Calculations on Mg<sub>In</sub>–Sn<sub>In</sub> in bixbyite In<sub>2</sub>O<sub>3</sub> (charge +1, spin 1/2, on the In site with 6 O at a mean 2.18 Å and the In site with 6 O at a mean 2.19 Å, about C1 symmetry, nucleus: In with 6 O at 2.11 to 2.29 Å, 2.29 Å from the atom with the most spin) with PBEsol on HSE06 geometries (remark: the isotropic part lacks core polarization) yield an isotropic hyperfine coupling constant a<sub>iso</sub> for ¹¹⁵In of -61.0 MHz and an axial hyperfine parameter b for indium-115 (with A∥ = a + 2b) of -1.96 MHz.
With DD-PBE0 on HSE06 geometries, we obtain for O<sub>P</sub>–S<sub>P</sub> in InP (charge +1, spin 1/2, about Cs symmetry, nucleus: In with 4 P at 2.55 to 2.58 Å, 4.39 Å from the atom with the most spin, mean of 2 alike) (remark: this charge is never the stable one; the isotropic part lacks core polarization) an isotropic hyperfine coupling constant a<sub>iso</sub> for ¹¹⁵In of 103 MHz and an axial hyperfine parameter b for indium-115 (with A∥ = a + 2b) of 4.27 MHz.